formula, system, theory, remark, result
a-InGaO (In:Ga = 3:1), "In atom (bonded to 5 O at 2.08 to 2.28 Å), sample 8, generated by quenching, no defect introduced", LAK on r2SCAN geometries, "such values missed their lab check, which had only other elements; a learned potential made the glass", quadrupole coupling C_Q of ¹¹⁵In -258 MHz
cleavage of the Si–N bond of the silicon nitride cluster model Si(NH2)3-NH2 by H3PO4 in aqueous solution, "with 4 extra explicit water molecules and 1 M etchant, via an associative route", r2SCAN-D4/SMD//B3LYP-D4, this method missed its lab check; ωB97M-V's Si-N barriers are far below those from measured etch rates, "Gibbs energy barrier at 25 °C (largest rise from the reactants or any minimum reached first) 50.5 kJ/mol; log10 of the Eyring rate per bond in s⁻¹ (25 °C, 1 mol/L of etchant) 3.9"
reaction Si2H6* + Cl* → SiH3SiH2* + HCl* on Ni/Si-terminated NiSi(010) (axes b < a < c), -, harmonic transition-state theory on RPBE//rev-vdW-DF2, "an adsorbate has partly split; the barrier may be far too high, as the path may not begin at the reactant's lowest pose", "log10 of the forward rate constant in s⁻¹ (200 °C, per site at unit coverages) 0.6; log10 of the forward rate constant in s⁻¹ (300 °C, per site at unit coverages) 2.8; log10 of the forward rate constant in s⁻¹ (400 °C, per site at unit coverages) 4.4"
amorphous In-Zn oxide (In:Zn = 1:2), "Zn atom (bonded to 4 O; 3.56 Å from the defect) at an O vacancy (charge +2; the missing O was bonded to 1 In and 3 Zn; nearest metals Zn at 1.9 Å, Zn at 2.3 Å, In at 2.3 Å, Zn at 2.6 Å and Zn at 2.9 Å)", LAK on r2SCAN geometries, such values missed their lab check; a learned potential made the glass, quadrupole coupling C_Q of ⁶⁷Zn 20.0 MHz
a-GaZnO (Ga:Zn = 1:1), "Ga atom (bonded to 4 O; 3.69 Å from the defect) at interstitial H (charge -1; as H on metal; nearest metals Zn at 1.6 Å, Zn at 1.8 Å, Ga at 2.8 Å, Zn at 2.9 Å and Zn at 2.9 Å)", r²SCAN, "not checked against measurements; a learned potential made the glass; usually not the lowest form at this charge; without the cell's charged background, about 0.2 eV higher per unit of positive charge; with the core hole its sign may differ", initial-state Ga 1s binding-energy shift (relative to its element's mean in the defect-free film) -0.58 eV; initial-state Ga 1s binding-energy shift (relative to the same atom without the defect) -0.29 eV
"the aqueous cleavage of the Si-Ge bond of SiH2-Ge on an edge of a ten-atom cage cut from silicon and capped with H, as on a (100) face, with Si elsewhere (a cluster model of SiGe) by HF2⁻", "3 further explicit waters, etchant at 1 mol/L, associative path", ωB97M-V/C-PCM//B3LYP-D4, this method missed its lab check, "Gibbs energy of the reactant complex relative to the separated reactants (25 °C) 38.1 kJ/mol; Gibbs energy of the first transition state relative to the separated reactants (Si-F forms, 25 °C) 59.3 kJ/mol; Gibbs energy of the first intermediate relative to the separated reactants (adduct, 25 °C) 45.9 kJ/mol; Gibbs energy of the second intermediate relative to the separated reactants (with the bond broken and a new group on the center, 25 °C) 59.9 kJ/mol; Gibbs energy of the third transition state relative to the separated reactants (H transfer, 25 °C) 68.5 kJ/mol; Gibbs energy of the product complex relative to the separated reactants (25 °C) -31.4 kJ/mol"
diffusion of the pair of substitutional Al and a vacancy on Ti sites along the Σ11 (113)[1-10] symmetric tilt grain boundary in rock-salt TiN, -, GGA-PBEsol, not checked against measurements; not relaxed in its magnetic state, "migration barrier (along [1-10]) 2.43 eV; migration barrier in the easiest direction minus the bulk's -1.51 eV; migration barrier in the easiest direction minus the bulk's, plus the segregation energy -2.37 eV"
Si_Ti-doped cubic SrTiO3 (Pm-3m) at 12.5% Ti-site occupancy (2.1×10^21 cm^-3), "neutral dopants arranged periodically, fixed undoped r2SCAN cell, without spin-orbit interaction", HSE06 on r2SCAN geometries, not checked against measurements, shift of the valence band edge on doping (aligned at the host's cores) 0.119 eV; spectral weight kept by the valence band edge 99 %; share of the valence band edge on Si 0.0 %; shift of the conduction band edge on doping (aligned at the host's cores) 0.052 eV; spectral weight kept by the conduction band edge 76 %; share of the conduction band edge on Si 0.0 %